DFT results

| Formula | Space group | Case | Method | Remark | Result |
|---|---|---|---|---|---|
| Cd$_{4}$Zn$_{2}$S$_{5}$Te | P3m1 | - | Stillinger-Weber (force field) | - | C44 32.81 GPa |
| NiCo$_{2}$Se$_{4}$ | Fd$\bar{3}$m | - | r²SCAN | - | near-Fermi-level density of states (DOS, window half-width ≈ 0.4 eV) 0.503 states/eV per atom |
| InGa$_{3}$N$_{3}$As | Amm2 | - | GFN1-xTB (tight binding) | - | G$_{VRH}$ 35.92 GPa; E$_{VRH}$ 94.04 GPa; ν (Hill average) 0.309; empirical-model Hv 5.424 GPa; longitudinal acoustic velocity (polycrystalline average) 4.783 km s⁻¹; polycrystalline shear wave velocity 2.515 km s⁻¹ |
| CaHfRu$_{4}$Ge$_{4}$ | C2/m | +2.4% shear strain between [001] and [010] | GGA-PBEsol | - | near-Fermi-level density of states (DOS, window half-width ≈ 0.2 eV) 0.539 states/eV per atom |
| GeSi6C7 | R3m | - | PET-OMat-S (machine-learned potential) | - | C44 151.9 GPa |
| La$_{2}$YAlO$_{6}$ | R$\bar{3}$ | - | LDA | - | average volume per atom 12.6 Å^3/atom |
| MgO | - | +1.5% uniaxial strain along [110], other dimensions held | CHGNet 0.3.0 (machine-learned potential) | - | E$_{strained}$ − E$_{unstrained}$ 1.637 meV atom⁻¹; applied uniaxial stress (σ > 0 for tension) 3.579 GPa |
| CdGeS$_{2}$ | I4/mcm | - | PBE+D3(BJ) | - | electronic DOS g(E$_{F}$) 0.357 states/eV per atom |
| Hf$_{2}$SSe$_{2}$Te | P3m1 | at 1.5 GPa | r2SCAN+rVV10 | - | computed band-gap energy 0.00 eV |
| PbBi$_{2}$SnO$_{6}$ | R32 | - | r²SCAN | - | directional harmonic mean hole mass ⟨1/m$_{h}$*⟩⁻¹ 0.372 m_e |
| HfTi3NbN5 | R3m | - | r²SCAN | doubtful: it includes the strain energy of another functional's geometry | enthalpy of formation -1.81 eV per atom |
| RuCoNi$_{2}$ | R3m | - | GGA-PBEsol | - | average volume per atom 11.2 Å^3/atom |